Calculated properties

| formula | space group | theory | result | experiment |
|---|---|---|---|---|
| AlB2-type MgB2 | P6/mmm, no. 191 | LDA | a 3.042 Å; lattice constant c 3.453 Å | a = 3.086, c = 3.524 Å (powder, 298 K, X-ray diffraction) |
| Sn2Si4C5Ge | Pm, no. 6 | r²SCAN | a 4.597 Å; lattice parameter b 3.182 Å; lattice constant c 10.87 Å | - |